Simulation summary

| Formula | Space group | System | Functional | Calculated VBM–CBM gap [eV] |
|---|---|---|---|---|
| In3Al2As4Sb | R3m | on the lattice of Ga3Al2As4Sb | HSE03 | 0.28 |
| mercury zinc sulfide Hg2Zn3S5 | R3m, no. 160 | - | PBE0 | 2.24 |
| copper zinc oxide Cu2Zn3O5 | R3m, no. 160 | fixed Cd2Zn3O5 cell | hybrid DFT (HSE06) | 0.00 |
| strontium zinc arsenide SrZnAs | C2/m, no. 12 | - | hybrid DFT (HSE06) | 0.76 |
| intermetallic Zr3Ag2AuAl3 | P-62m, no. 189 | fixed Zr3Rh2AuAl3 cell | hybrid DFT (HSE06) | 0.00 |
| magnesium mercury oxide Mg3HgO4 | Cmmm, no. 65 | - | DFT (PBEsol) | 0.69 |
| intermetallic LaZnCu4 | F-43m, no. 216 | - | r2SCAN+SOC | 0.00 |
| Sr2GeO4 | P2_1/c, no. 14 | - | hybrid DFT (HSE06) | 5.49 |
| In5NP2As2 | R3m | at 2 GPa | rVV10 | 0.00 |
| sodium lithium antimonide Na2LiSb | F-43m, no. 216 | - | TASK | 2.42 |
| WFe2Ni | P4/mmm | at 5 GPa | SCAN | 0.00 |
| Cs2BiF6 | P-3m1 | - | hybrid DFT (HSE06) | 0.00 |